Computed values

r2SCAN + T-matrix and Boltzmann transport run on silicon, point defect Se_Si, 1 × 10²⁰ neutral defects per cubic centimeter (remark: this method missed its lab check; rough, as its electronic state depends on the k-points; sensitive to a small gap between the defect's levels) finished: average inverse relaxation time for phonon-defect scattering at 1 THz (mass term only) = 0.095 ns⁻¹, average inverse relaxation time for phonon-defect scattering at 1.5 THz (mass term only) = 0.58 ns⁻¹, average inverse relaxation time for phonon-defect scattering at 2 THz (mass term only) = 2.5 ns⁻¹, average inverse relaxation time for phonon-defect scattering at 3 THz (mass term only) = 56 ns⁻¹, average inverse relaxation time for phonon-defect scattering at 4 THz (mass term only) = 89 ns⁻¹, average inverse relaxation time for phonon-defect scattering at 6 THz (mass term only) = 43 ns⁻¹
PBEsol (partly with r2SCAN force constants) + T-matrix and Boltzmann transport run on monoclinic gallium oxide, point defect Gd_Ga, Ga(oct) site, charge state 0, [defect] = 1 × 10²⁰ cm⁻³ (remark: the same calculation in r2SCAN missed its lab check; the longest shear waves are probably too slow) finished: average inverse relaxation time for phonon-defect scattering at 1 THz (mass term only) = 0.17 ns⁻¹